{"compound": "amorphous SiO₂ with 4.1 OH groups/nm²", "system": "surface O atom (bonded to Si, and to C of the adsorbate; 2.3 Å below the adsorbate-free surface's top heavy atom) beside reacted C2H2 (inserted into a surface Si-O bond), surface concentration Γ = 0.69 nm⁻²", "method": "r2SCAN+rVV10", "remark": "one small patch, and a learned potential made the glass; the surface is metastable, as it has a lower form; other products may be lower", "O-Si bond distance [Å]": 1.64, "interatomic distance of the O-C bond (substrate to adsorbate) [Å]": 1.36}